## KLiCdS2 (I-4m2, tetragonal)
PBEsol results
formation energy: -1.05 eV per atom

## HfCo3B (Pm-3m, cubic)
AM05 results
formation energy: -0.50 eV per atom

## Mo2Ta2C3 (C2/m, monoclinic)
PBEsol results
formation energy: -0.45 eV per atom

## PbBrI (R-3m)
HSE06+D3 results
remark: without LO-TO splitting
highest zone-center phonon: 132 cm⁻¹

## Cs2PbBr3I (I4mm, tetragonal)
HSE06 results
calculated band gap: 2.81 eV

## ordered K0.5Na0.5CdAs (P4mm, tetragonal)
PET-OMat-S (machine-learned potential) results
highest zone-centre vibration of the computed cell: 164.2 cm⁻¹

## LaSc3GaN5 (R3m, rhombohedral)
r2SCAN results
calculated smallest direct gap: 1.070 eV

## O1-NiO2, shear strain of +2.4% between the [1-100] and [0001] directions
MACE-MPA-0+D3(BJ) (machine-learned potential) results
remark: doubtful: it relaxed to a cell whose proportions differ from the given one's by over 8%
energy relative to the unstrained cell: 1.056 meV/atom
shear stress: 1.190 GPa